DFT results

Compound, Space group, System, Method, Result
Zr5Te2Se2, C2/m, "(100) biaxial strain, ε = +1%", DFT (LDA), longest center-to-vertex distance in the Se coordination polyhedron 2.825 Å; out-of-plane strain ε⊥ for the (100) orientation -0.864 %
ordered WSe1.5S0.5, Cm, "(100) biaxial strain, ε = +3%", PBE+D3(BJ), longest center-to-vertex distance in the Se coordination polyhedron 2.565 Å; out-of-plane strain ε⊥ for the (100) orientation -1.663 %
HgSnSeTe, Ima2, under an applied pressure of 3 GPa, DFT-PBE, longest center-to-vertex distance in the Se coordination polyhedron 2.976 Å; dilatation ΔV/V -10.89 %
CuFeSeTe, Pmm2, "(001) biaxial strain, ε = -0.8%", rev-vdW-DF2, longest center-to-vertex distance in the Se coordination polyhedron 2.421 Å; out-of-plane strain ε⊥ for the (001) orientation 0.729 %